DFT results

BaNbRhAs2 (100) (I-4m2) (10.2 Å slab) was studied in r2SCAN+SOC (remark: doubtful: it includes the strain energy of another functional's geometry), where its surface energy σ equals 1.25 J/m2.
Sr4YTe5 (110) (I4/m) (21.7 Å slab) was studied in PET-OMAD-S (machine-learned potential), where its surface energy σ equals 0.47 J/m2.
Within HSE06, Y3Au2Ga (110) (P4/mmm) (5.0 Å slab) (remark: doubtful: it includes the strain energy of another functional's geometry) is found to have a surface energy σ of 1.10 J/m2.
NiCu2Al (100) (I4/mmm) (5.3 Å slab) was studied in r2SCAN, where its surface energy σ equals 1.97 J/m2.
Pt5Ni (010) (Cmmm) (11.6 Å slab) was studied in HSE06 (remark: doubtful: it includes the strain energy of another functional's geometry), where its surface energy σ equals 1.72 J/m2.
Within PBEsol, K2NiF4-type Cs2AgF4 (001) (I4/mmm) (14.4 Å slab) is found to have a surface energy σ of 0.12 J/m2.
Within r2SCAN, BaRu2BP (100) (I4mm) (6.0 Å slab) is found to have a surface energy σ of 1.75 J/m2.
Within PET-OMAD-S (machine-learned potential), the (11-20) surface of CaMgCu2P2 (P-3m1) (5.9 Å film) is found to have a surface energy σ of 1.13 J/m2.
Within PBEsol+SOC, Ni5O8 (100) (C2/m) (4.5 Å slab) (remark: not the ground state; doubtful: it includes the strain energy of another functional's geometry) is found to have a surface energy σ of 0.60 J/m2.
V5S4 (101) (I4/m) (8.8 Å slab) was studied in PET-MAD-S 1.6 (machine-learned potential), where its surface energy σ equals 1.60 J/m2.
TlBr (10-10) (P6_3/mmc) (11.6 Å slab) was studied in sX-LDA (remark: doubtful: it includes the strain energy of another functional's geometry), where its surface energy σ equals 0.15 J/m2.
Within HISS, MnCo5Ga2 (100) (I4/mmm) (4.0 Å slab) (remark: doubtful: it includes the strain energy of another functional's geometry) is found to have a surface energy σ of 1.12 J/m2.